1. TS(IrCl(CO)3 + Si2Cl6 → Ir(SiCl3)(CO)3 + SiCl4, gas-phase silylation), reaction step 1 of 2 on the singlet potential energy surface: ωB97X-D3(BJ) r_Ir–Cl (bond cleaved in the reaction) 2.35 Å, MBO(Ir–Cl) for the bond broken during the reaction 0.75, scissile Si–Si bond distance 2.50 Å, Mayer BO for the Si-Si bond that undergoes cleavage 0.81, separation of the iridium and silicon atoms between which the reaction forms a bond 2.49 Å, Mayer bond order of the Ir–Si bond formed in the reaction 0.51
2. the gas-phase abstraction IrCl3 + SiCl3 → IrCl2 + SiCl4: ωB97X-D3(BJ) d(Ir-Cl) for the reacting bond of reactant 1 2.18 Å, first-reactant Mayer bond order for the Ir–Cl bond that undergoes reaction 1.14, first reactant's Hirshfeld charge on iridium 0.28 e